Ta3TiV2C6 (space group P3m1) / HSE06 / calculated band gap: 0.0 eV
Na2MoOF5 (space group I4mm) / WC / calculated band gap: 1.0 eV
trigonal BaBi<sub>2</sub>O<sub>6</sub> (space group P-31m, No. 162), in the unit cell of SrBi<sub>2</sub>O<sub>6</sub> / HSE06 / calculated band gap: 3.0 eV [observed: unstrained BaBi2O6 (P-31m): optical gap 1.93 eV (diffuse reflectance)]
rhombohedral Br<sub>2</sub>CaHg (space group R-3m, No. 166) / r2SCAN+rVV10+SOC / calculated band gap: 3.4 eV
monoclinic CsS<sub>2</sub>V (space group C2/c, No. 15), uniaxial strain ∥ [010]: -3%, transverse dimensions constant / PBEsol+DMFT / calculated band gap: 0.0 eV
HfRuTe (space group F-43m) / LDA / calculated band gap: 0.3 eV
tetragonal Ag<sub>4</sub>Co (space group I4/m, No. 87) / PBEsol+SOC / calculated band gap: 0.0 eV
rhombohedral AuMg<sub>2</sub>N (space group R3m, No. 160) / LDA / calculated band gap: 0.0 eV